* Ag5AuZn4 (C2): DFT (LDA) (remark: doubtful: it includes the strain energy of another functional's geometry) E_form -0.1 eV/atom
* Ta6MoRh (Cmmm): optPBE-vdW E_form -0.2 eV/atom
* rhombohedral NbLaSr₂O₆ (R3̄): DFT (LDA) (remark: doubtful: it includes the strain energy of another functional's geometry) E_form -3.4 eV/atom
* tetragonal GaCuCl₄ (I4̄): MACE-MPA-0 (machine-learned potential) E_form -1.1 eV/atom